Simulation summary

## Y6BTe5 [C2/m]
r2SCAN+rVV10 results
lightness in the CIE L*a*b* color space: 56
colour parameter a*: 8
b* value: -4
chroma C*: 8

## AuPt2Mn [P4/mmm]
r2SCAN results
lightness in the CIE L*a*b* color space: 83
colour parameter a*: -2
b* value: 0.00
chroma C*: 2

## Ir2La3Ge4 [C2/m]
r2SCAN results
lightness in the CIE L*a*b* color space: 71
colour parameter a*: -1
b* value: -2
chroma C*: 2

## Mn2Er [P6_3/mmc]
r2SCAN results
lightness in the CIE L*a*b* color space: 76
colour parameter a*: 2
b* value: 3
chroma C*: 4

## MgPd2Ga2 [P4/mbm]
r2SCAN results
lightness in the CIE L*a*b* color space: 83
colour parameter a*: -1
b* value: 0.00
chroma C*: 1

## Zn3Pd2Y2 [C2/m]
r2SCAN results
lightness in the CIE L*a*b* color space: 82
colour parameter a*: 0.00
b* value: 8
chroma C*: 8

## Sr2Au3Ga [Fmmm]
r2SCAN results
lightness in the CIE L*a*b* color space: 79
colour parameter a*: -1
b* value: 0.00
chroma C*: 1

## Pt8LaSrB2 [P6/mmm]
r2SCAN results
lightness in the CIE L*a*b* color space: 80
colour parameter a*: 3
b* value: 4
chroma C*: 5

## Hf2Pd3 [Cmcm]
r2SCAN results
lightness in the CIE L*a*b* color space: 67
colour parameter a*: 0.00
b* value: 4
chroma C*: 4

## In2Hf8C3N3 [P-3m1]
r2SCAN results
lightness in the CIE L*a*b* color space: 79
colour parameter a*: -1
b* value: 5
chroma C*: 5

## YSrBa2O4 [P2/m]
r2SCAN results
lightness in the CIE L*a*b* color space: 40
colour parameter a*: 29
b* value: 26
chroma C*: 39

## InAuHg2S4 [I-42m]
r2SCAN+rVV10 results
lightness in the CIE L*a*b* color space: 60
colour parameter a*: -1
b* value: 5
chroma C*: 5

## RhMgSb [Pnma]
r2SCAN results
lightness in the CIE L*a*b* color space: 71
colour parameter a*: -2
b* value: 1
chroma C*: 2

## AgRu2La6 [C2/m]
r2SCAN results
lightness in the CIE L*a*b* color space: 79
colour parameter a*: -1
b* value: 0.00
chroma C*: 1

## GaRhRuMn [F-43m]
r2SCAN results
lightness in the CIE L*a*b* color space: 77
colour parameter a*: 1
b* value: 1
chroma C*: 2

## Zn6PtPd5 [Immm]
r2SCAN results
lightness in the CIE L*a*b* color space: 79
colour parameter a*: 5
b* value: 6
chroma C*: 8

## AlZn2Cu [Pmmn]
r2SCAN results
lightness in the CIE L*a*b* color space: 88
colour parameter a*: 0.00
b* value: -4
chroma C*: 4

## Al5Pd2Mg [Immm]
r2SCAN results
lightness in the CIE L*a*b* color space: 83
colour parameter a*: -1
b* value: -1
chroma C*: 2

## Zn4Pd2Sr [P4_2/mnm]
r2SCAN results
lightness in the CIE L*a*b* color space: 81
colour parameter a*: -1
b* value: 8
chroma C*: 8

## Mo5W2 [C2/m]
r2SCAN results
lightness in the CIE L*a*b* color space: 81
colour parameter a*: 1
b* value: -1
chroma C*: 2

## Zn2AuSc [Fm-3m]
r2SCAN results
lightness in the CIE L*a*b* color space: 77
colour parameter a*: 1
b* value: 16
chroma C*: 16

## Ir2Ba2As2N [P-1]
r2SCAN results
lightness in the CIE L*a*b* color space: 67
colour parameter a*: 1
b* value: 1
chroma C*: 1

## In3Pt7 [C2/m]
r2SCAN results
lightness in the CIE L*a*b* color space: 82
colour parameter a*: 0.00
b* value: 3
chroma C*: 3

## Zn2Pd2La3Si4 [Immm]
r2SCAN results
lightness in the CIE L*a*b* color space: 75
colour parameter a*: -3
b* value: -1
chroma C*: 3

## Sn4Co2Mg [R-3m]
r2SCAN results
lightness in the CIE L*a*b* color space: 74
colour parameter a*: 0.00
b* value: -1
chroma C*: 1

## Sn3GaIr4La2 [P-4m2]
r2SCAN results
lightness in the CIE L*a*b* color space: 75
colour parameter a*: 0.00
b* value: 1
chroma C*: 1

## RhMnAs [P-62m]
r2SCAN results
lightness in the CIE L*a*b* color space: 75
colour parameter a*: 1
b* value: 0.00
chroma C*: 1

## Ni7InAs2 [I4/mmm]
r2SCAN results
lightness in the CIE L*a*b* color space: 81
colour parameter a*: -1
b* value: 11
chroma C*: 11

## SrScMg2 [P4/mmm]
r2SCAN results
lightness in the CIE L*a*b* color space: 76
colour parameter a*: -1
b* value: -3
chroma C*: 3

## Ni3Tb2B6 [Cmmm]
r2SCAN results
lightness in the CIE L*a*b* color space: 77
colour parameter a*: 4
b* value: 4
chroma C*: 6

## AuIr4Y5 [P4/mmm]
r2SCAN results
lightness in the CIE L*a*b* color space: 76
colour parameter a*: 12
b* value: 19
chroma C*: 23

## Ir2Te3 [R-3c]
r2SCAN results
lightness in the CIE L*a*b* color space: 74
colour parameter a*: -1
b* value: -4
chroma C*: 4